Q: What does vdW-DF3-opt1 give for Ta₃Tl (#123) (at 1.5 GPa)?
A: The electronic density of states near the Fermi level (within about 0.2 eV) is 0.522 states/eV per atom and the average electron speed at the Fermi level is 3.685 10⁵ m/s.

Task: estimate the WC result for ZnMoN₂ (#186).
Answer: electronic density of states near the Fermi level (within about 0.2 eV) 0.035 states/eV per atom

Q: What does DFT-r2SCAN give for SrRuP (#129) (-1.6% biaxial strain in the (001) plane)?
A: The electronic density of states near the Fermi level (within about 0.2 eV) is 0.495 states/eV per atom, the elastic strain energy is 6.943 meV atom⁻¹ and the half-trace of the in-plane stress tensor (compression negative) is -2.944 GPa.

Task: estimate the PBEsol+D3(BJ) result for MgHgSeTe (#160).
Answer: average electron effective mass 0.05 mₑ

Q: What does DFT-r2SCAN give for NaLi2BiBr6 (R3)?
A: The average volume per atom is 28.2 Å³/atom.

Task: estimate the MACE-MPA-0 (machine-learned potential) result for SnZrGe₂O₇ (#5) (remark: without LO-TO splitting).
Answer: maximum zone-center phonon frequency (no LO-TO splitting) 801 cm⁻¹

Q: What does PET-MAD-S 1.6 (machine-learned potential) give for TiAlB₄ (#191) (1 + 1 superlattice)?
A: The K0 is 197 GPa.

Task: estimate the DFT (LDA) result for LiNbOsGe (#216) (remark: without LO-TO splitting).
Answer: maximum zone-center phonon frequency (no LO-TO splitting) 427 cm⁻¹